Simulation summary

According to rev-vdW-DF2, Nb2SSeTe2 in P3m1 has a mass per unit volume of 6.528 g cm⁻³, an average nearest-neighbor distance of 2.668 Å, a lattice constant a of 3.492 Å, a unit cell dimension c of 13.30 Å and an average distance from the Nb site to its 6 nearest neighbors of 2.679 Å. At the r²SCAN level, WB4 in Immm shows a mass per unit volume of 8.821 g cm⁻³, an average nearest-neighbor distance of 1.872 Å, a lattice constant a of 2.976 Å, a lattice parameter b of 4.974 Å, a unit cell dimension c of 5.776 Å and an average distance from the W site to its 12 nearest neighbors of 2.283 Å. In the lab, WB4 (P63/mmc) shows a density of 10.158 g/cm³. At the PBEsol level, InGaAl2S6 in Cm shows a mass per unit volume of 3.545 g cm⁻³, an average nearest-neighbor distance of 2.303 Å, a lattice constant a of 15.91 Å, a lattice parameter b of 3.681 Å, a unit cell dimension c of 7.052 Å and a conventional unit cell angle β of 102.2 degrees. According to LDA, wurtzite CdS has a mass per unit volume of 4.985 g cm⁻³, an average nearest-neighbor distance of 2.499 Å, a lattice constant a of 4.086 Å, a unit cell dimension c of 6.659 Å and an average distance from the S site to its 4 nearest neighbors of 2.500 Å. In experiments on it, the density is 4.82 g/cm³ (300 K) and a = 4.136, c = 6.714 Å (hexagonal, 300 K). At the r²SCAN level, Ga4B2N3Sb3 in Cm shows a mass per unit volume of 5.794 g cm⁻³, an average nearest-neighbor distance of 2.007 Å, a lattice constant a of 18.27 Å, a lattice parameter b of 3.021 Å, a unit cell dimension c of 7.361 Å and a conventional unit cell angle β of 93.04 degrees. At the PBE level, Na12Hg2CuAgO8 in Amm2 shows a mass per unit volume of 3.615 g cm⁻³, an average nearest-neighbor distance of 2.201 Å, a lattice constant a of 4.579 Å, a lattice parameter b of 13.81 Å, a unit cell dimension c of 14.19 Å and an average distance from the Hg site to its 2 nearest neighbors of 2.267 Å. According to PBE, HfSiC2 in Pm has a mass per unit volume of 7.695 g cm⁻³, an average nearest-neighbor distance of 1.973 Å, a lattice constant a of 5.532 Å, a lattice parameter b of 3.285 Å, a unit cell dimension c of 13.85 Å and a conventional unit cell angle β of 98.78 degrees. According to PBEsol, LiAuCl2 in P4/mmm has a mass per unit volume of 6.490 g cm⁻³, an average nearest-neighbor distance of 2.805 Å, a lattice constant a of 3.225 Å, a unit cell dimension c of 6.762 Å and an average distance from the Au site to its 8 nearest neighbors of 2.911 Å.